Compound; System; Method; Remark; Result
GaN(10-10) whose top Ga and N atoms carry one OH and one H respectively, after adsorbing 4.1 HF per nm²; reaction HF(g) → HF(surface, split or whole), cell area 0.99 nm²; r2SCAN+rVV10; "not checked against measurements; a rebuilt layer, which a real surface needn't reach"; "mean energy change of the reaction on going from zero to this coverage -1.26 eV; avg. reaction energy, initial coverage 2.0 nm⁻², final coverage as stated -1.37 eV"
silicon (100) surface, initially bare with p(2×2) buckled dimers, with 6.8 × 10¹⁴ S atoms/cm² adsorbed; reaction H2S(g) → S(surface) + H2(g), cell area 1.18 nm²; r2SCAN+rVV10; "this method missed its lab check on metals; a rebuilt layer, which a real surface needn't reach"; mean energy change of the reaction on going from zero to this coverage -1.69 eV
rearranged bare β-Si3N4(0001) after HF adsorption to a coverage of 0.7 nm⁻²; reaction HF(g) → HF(surface, split or whole), cell area 1.50 nm²; HSE06//r2SCAN+rVV10; "not checked against measurements; its edge-sharing tetrahedra may be unusually reactive"; mean energy change of the reaction on going from zero to this coverage -4.13 eV